First-principles data

According to r2SCAN, Ag2F3 (space group R-3c) has an average Bader volume of Ag of 16.8 Å³ and an average Bader volume of F of 14.1 Å³.
According to r2SCAN, Hf6AuAs2 (space group P-62m, #189) has an average Bader volume of Hf of 17.1 Å³, an average Bader volume of Au of 25.5 Å³ and an average Bader volume of As of 24.6 Å³.
At the r2SCAN level, Ti2Pt9Ga (space group P4/mmm) shows an average Bader volume of Ti of 8.7 Å³, an average Bader volume of Pt of 16.9 Å³ and an average Bader volume of Ga of 10.7 Å³.
At the r2SCAN level, Mg2Rh5SiP2 (space group P4/mbm, #127) shows an average Bader volume of Mg of 5.4 Å³, an average Bader volume of Rh of 18.0 Å³, an average Bader volume of Si of 13.5 Å³ and an average Bader volume of P of 13.5 Å³.
According to r2SCAN, Ti2Pd2Cu3 (space group C2/m, #12) has an average Bader volume of Ti of 9.8 Å³, an average Bader volume of Pd of 18.1 Å³ and an average Bader volume of Cu of 13.5 Å³.
At the r2SCAN+rVV10 level, Ba6BiAs2Cl3 (space group C2/m, #12) shows an average Bader volume of Ba of 30.6 Å³, an average Bader volume of Bi of 57.7 Å³, an average Bader volume of As of 47.7 Å³ and an average Bader volume of Cl of 36.8 Å³.
According to r2SCAN+rVV10, Rb2SeI4 (space group I4/mmm) has an average Bader volume of Rb of 29.3 Å³, an average Bader volume of Se of 30.7 Å³ and an average Bader volume of I of 51.1 Å³.
At the r2SCAN level, Y3NiPd2 (space group P21/m, #11) shows an average Bader volume of Y of 16.5 Å³, an average Bader volume of Ni of 24.0 Å³ and an average Bader volume of Pd of 28.0 Å³.
According to r2SCAN, WRu4Ga3 (space group R-3m, #166) has an average Bader volume of W of 13.2 Å³, an average Bader volume of Ru of 16.1 Å³ and an average Bader volume of Ga of 11.1 Å³.
According to r2SCAN, Sc8Ni2Ag (space group C2/m, #12) has an average Bader volume of Sc of 17.4 Å³, an average Bader volume of Ni of 28.9 Å³ and an average Bader volume of Ag of 34.9 Å³.
According to r2SCAN+rVV10, C18H14Cl4N2O6 (space group P-1, #2) has an average Bader volume of C of 9.4 Å³, an average Bader volume of H of 3.9 Å³, an average Bader volume of O of 17.8 Å³, an average Bader volume of N of 13.5 Å³ and an average Bader volume of Cl of 28.4 Å³.
According to r2SCAN+rVV10, CeSe2Br2 (space group C2/m, #12) has an average Bader volume of Ce of 18.7 Å³, an average Bader volume of Se of 32.3 Å³ and an average Bader volume of Br of 35.3 Å³.